First-principles data

the sublimation Y2(C5H4Me)4(OiPr)2(s) → Y2(C5H4Me)4(OiPr)2(g), molecular crystal, space group P21/c, 2 formula units per primitive cell / r²SCAN+rVV10//rev-vdW-DF2 (remark: the same calculation in rev-vdW-DF2 missed its lab check on differences between like compounds) / static sublimation energy (no vibrations): 180.6 kJ/mol / sublimation enthalpy at 298 K (estimated as the static energy minus 2RT): 175.7 kJ/mol
S substituting for Al at the coincidence interface of Al-terminated θ-CuAl2(001) with O-terminated α-quartz SiO2(0001), Γ = 1/1.08 atoms/nm², 3:5 interface supercell, twisted by 15°, SiO2 lattice strained 3.5% and -0.4% / DFT-r2SCAN (remark: this method missed its lab check; an idealized interface, with no sites tried inside the SiO2; the partner has distorted; the fracture surfaces are metastable; the conductor would break within itself first; the bare oxygen-rich face may have a lower form) / Rice-Wang change in the work of separation per solute atom (negative if embrittling) (solute on the CuAl2 fracture surface): -0.13 eV / change in the work of separation per area (solute on the CuAl2 fracture surface): -0.02 J/m²
formation of the MoCl4⁺/F⁻ ion pair in electron collisions with free MoFCl4 molecules / r²SCAN-D4//ωB97X-D3(BJ) (remark: not checked against measurements) / thermochemical threshold energy at 0 K: 8.91 eV
gas-phase ligand exchange Pt(CH3)3Cp + AlH3 → PtH(CH3)2Cp + AlH2(CH3) / transition-state theory with Eckart tunneling on r²SCAN-D4//ωB97X-D3(BJ) (remark: not checked against measurements) / log10 of the rate constant in cm³ molecule⁻¹ s⁻¹ (100 °C, high-pressure limit): -18.8 / log10 of the rate constant in cm³ molecule⁻¹ s⁻¹ (200 °C, high-pressure limit): -18.0 / log10 of the rate constant in cm³ molecule⁻¹ s⁻¹ (300 °C, high-pressure limit): -17.4 / log10 of the rate constant in cm³ molecule⁻¹ s⁻¹ (400 °C, high-pressure limit): -16.9